Computed values

| crystal | case | method | remark | result |
|---|---|---|---|---|
| Sn substituted for one Si atom in the top plane of the Si-terminated hexagonal MoSi$_2$(10$\bar{1}$1) surface | - | RPBE on rescaled rev-vdW-DF2 geometries | the same calculation in rev-vdW-DF2 missed its lab check on pure metals | substitution energy (Sn taken from solid α-Sn, Si returned to solid Si) -0.36 eV; segregation energy (from the like site 4.5 Å deep, negative if this site is favored) -2.52 eV |
| Mg in place of one Ni atom 3.3 Å below the Ni/Si-terminated NiSi(010) surface | axes b < a < c | rev-vdW-DF2 | this method missed its lab check on pure metals | substitution energy (Mg taken from solid Mg, Ni returned to ferromagnetic solid Ni) 2.37 eV; segregation energy (from the like site 5.0 Å deep, negative if this site is favored) -0.11 eV |
| one hydrogen atom incorporated substitutionally on the titanium sublattice 1.3 Å beneath the C49-TiSi$_2$(021) surface terminated by silicon | axes a < c < b, H sits at the side of the vacancy, whose formation is included | rev-vdW-DF2 | this method missed its lab check on pure metals; the real surface would probably be partly covered by its own adatoms; metastable, as the impurity lies lower away from the site | substitution energy (H taken from gaseous ½ H2, Ti returned to solid Ti) 2.90 eV; segregation energy (from the like site 4.5 Å deep, negative if this site is favored) -0.79 eV |
| N-terminated ε-TaN(10$\bar{1}$1) with one Ta atom 0.9 Å below the surface replaced by Zr | - | BEEF-vdW on rescaled rev-vdW-DF2 geometries | the same calculation in rev-vdW-DF2 missed its lab check on pure metals | substitution energy (Zr taken from solid Zr, Ta returned to solid Ta) -1.06 eV; segregation energy (from the like site 3.3 Å deep, negative if this site is favored) -0.47 eV |
| Nb_Cu in Cu(100) (site depth 3.6 Å) | - | rev-vdW-DF2 | this method missed its lab check on pure metals | substitution energy (Nb taken from solid Nb, Cu returned to solid Cu) 1.21 eV; segregation energy (from the like site 5.4 Å deep, negative if this site is favored) 0.10 eV |
| one Ta atom in Mo(111) (substitutional site, top surface layer) | - | rev-vdW-DF2 | this method missed its lab check on pure metals | substitution energy (Ta taken from solid Ta, Mo returned to solid Mo) -0.17 eV; segregation energy (from the like site 5.2 Å deep, negative if this site is favored) 0.20 eV |
| Ti on Cu's site in amorphous Cu50Zr50 | mean over sites | r²SCAN | not checked against measurements; a learned potential made the glass | substitution energy (against bulk Ti and bulk Cu) 0.90 eV |
| sodium in place of an ruthenium atom in amorphous Ru$_{72}$B$_{28}$ | average over sites | PBEsol on r2SCAN geometries | not checked against measurements; a learned potential made the glass | substitution energy (against bulk Na and bulk Ru) 2.24 eV |
| Si-terminated Mo$_3$Si(110) slab with Pd substituted at one Si site 3.2 Å below the surface | - | r2SCAN+rVV10 on rescaled rev-vdW-DF2 geometries | the same calculation in rev-vdW-DF2 missed its lab check on pure metals | substitution energy (Pd taken from solid Pd, Si returned to solid Si) 1.51 eV |
| Na on Ni's site in amorphous Ni50Ta50 | mean over sites | PBEsol on r2SCAN geometries | not checked against measurements; a learned potential made the glass; only 2 sites gave a value | substitution energy (against bulk Na and bulk Ni) 3.83 eV |
| bismuth in place of an ruthenium atom in amorphous Ru$_{50}$Zr$_{50}$ | average over sites | PBEsol on r2SCAN geometries | not checked against measurements; a learned potential made the glass | substitution energy (against bulk Bi and bulk Ru) 0.50 eV |
| iridium substituting for a single silicon atom 0.6 Å beneath the nickel-terminated (100) surface of delta-Ni$_2$Si | axes chosen so that b < a < c | RPBE on rescaled rev-vdW-DF2 geometries | the same calculation in rev-vdW-DF2 missed its lab check on pure metals; the clean slab may be magnetic | substitution energy (Ir taken from solid Ir, Si returned to solid Si) 2.22 eV |
| Co_Ru in Ru(10$\bar{1}$1) (site depth 0.3 Å) | - | rev-vdW-DF2 | this method missed its lab check on pure metals | substitution energy (Co taken from ferromagnetic solid Co, Ru returned to solid Ru) 0.06 eV |
| Al in place of one W atom 3.1 Å below the W(100) surface | - | r2SCAN+rVV10 on rescaled rev-vdW-DF2 geometries | the same calculation in rev-vdW-DF2 missed its lab check on pure metals | substitution energy (Al taken from solid Al, W returned to solid W) -0.02 eV; segregation energy (from the like site 4.6 Å deep, negative if this site is favored) -0.48 eV |
| Ge substituting for one Si atom at a depth of 2.6 Å in Si/Ti-terminated Ti$_5$Si$_3$(0001) | - | r2SCAN+rVV10 on rescaled rev-vdW-DF2 geometries | the same calculation in rev-vdW-DF2 missed its lab check on pure metals; the slab may have a lower magnetic state | substitution energy (Ge taken from solid Ge, Si returned to solid Si) 0.13 eV |
| substitutional Zr replacing one Ti atom at a depth of 0.2 Å beneath the TiN(100) surface | - | BEEF-vdW on rescaled rev-vdW-DF2 geometries | the same calculation in rev-vdW-DF2 missed its lab check on pure metals | substitution energy (Zr taken from solid Zr, Ti returned to solid Ti) -0.09 eV; segregation energy (from the like site 4.2 Å deep, negative if this site is favored) -0.56 eV |
| single Rh-for-Ta substitution 1.2 Å under the terminating Si plane of TaSi$_2$(10$\bar{1}$2) | - | r2SCAN+rVV10 on rescaled rev-vdW-DF2 geometries | the same calculation in rev-vdW-DF2 missed its lab check on pure metals | substitution energy (Rh taken from solid Rh, Ta returned to solid Ta) -0.02 eV; segregation energy (from the like site 4.2 Å deep, negative if this site is favored) -1.05 eV |
| single Zr-for-Nb substitution 3.3 Å under the terminating Si plane of NbSi$_2$(10$\bar{1}$2) | - | BEEF-vdW on rescaled rev-vdW-DF2 geometries | the same calculation in rev-vdW-DF2 missed its lab check on pure metals | substitution energy (Zr taken from solid Zr, Nb returned to solid Nb) 0.04 eV; segregation energy (from the like site 4.1 Å deep, negative if this site is favored) -0.19 eV |
| germanium replacing one cobalt atom in the outermost layer of the (110) surface of CoSi$_2$ terminated by cobalt and silicon | - | rev-vdW-DF2 | this method missed its lab check on pure metals | substitution energy (Ge taken from solid Ge, Co returned to ferromagnetic solid Co) 0.46 eV; segregation energy (from the like site 3.8 Å deep, negative if this site is favored) -2.01 eV |
| germanium in place of an ruthenium atom in amorphous Ru$_{50}$Ti$_{50}$ | average over sites | RPBE on r2SCAN geometries | not checked against measurements; a learned potential made the glass | substitution energy (against bulk Ge and bulk Ru) -0.52 eV |
| I substituting for one Si atom at a depth of 3.4 Å in Si/Ti-terminated TiSi(210) | axis convention b < c < a | BEEF-vdW on rescaled rev-vdW-DF2 geometries | the same calculation in rev-vdW-DF2 missed its lab check on pure metals | substitution energy (I taken from gaseous HI minus ½ H2, Si returned to solid Si) 4.17 eV; segregation energy (from the like site 5.0 Å deep, negative if this site is favored) 0.04 eV |
| one Pd atom in Rh(110) (substitutional site, top surface layer) | - | BEEF-vdW on rescaled rev-vdW-DF2 geometries | the same calculation in rev-vdW-DF2 missed its lab check on pure metals | substitution energy (Pd taken from solid Pd, Rh returned to solid Rh) -0.31 eV; segregation energy (from the like site 5.2 Å deep, negative if this site is favored) -0.62 eV |
| gold in place of an ruthenium atom in amorphous Ru$_{50}$Zr$_{50}$ | average over sites | r²SCAN | not checked against measurements; a learned potential made the glass | substitution energy (against bulk Au and bulk Ru) -0.42 eV |
| palladium in place of an titanium atom in amorphous Ti$_{35}$Al$_{15}$N$_{50}$ | average over sites | RPBE on r2SCAN geometries | not checked against measurements; a learned potential made the glass | substitution energy (against bulk Pd and bulk Ti) 2.64 eV |